First-principles data

With RPBE//r2SCAN+rVV10, we obtain for the reaction Si-H* + Hf(NEtMe)4 → Si-Hf(NEtMe)3* + HNEtMe (ligand exchange on a hydrogen-ended surface) on H-passivated Si(100)-(2×1), each dimer atom bonded to one H (surface supercell of 1.18 nm²) (remark: not checked against measurements; a lower path may exist; crowded by its periodic images) a barrier height referenced to the adsorbed state of 0.54 eV, a saddle-point energy relative to the separated reactants of 1.21 eV and a backward barrier from the adsorbed products of -0.41 eV.
Calculations on the ligand transfer F* + Hhfac → hfac* + HF, which hands hfac to a top Si atom (originally bonded to 3 O and 1 F) on α-cristobalite SiO$_{2}$(101) at a surface fluorine density of 4.9 nm⁻² (cell area 1.63 nm²) with ωB97M-V//r2SCAN+rVV10 (remark: r2SCAN+rVV10 missed its lab check on barriers) yield an E(TS) − E(adsorbed state) of 1.30 eV, a transition-state energy vs. reactants at infinite separation of 0.78 eV, a backward barrier from the adsorbed product state of 0.17 eV and an overall energy barrier, desorption included (largest energy rise from any state to any later state) of 1.30 eV.